Simulation summary

At the HSE03 level, the (11-20) surface of Zr2N2S [P-3m1] (3.6 Å film) shows a conduction band minimum below the vacuum level of 3.59 eV.
At the vdW-DF2 level, a sheet of BiSF [Pnma] (3 layers) shows a conduction band minimum below the vacuum level of 4.53 eV.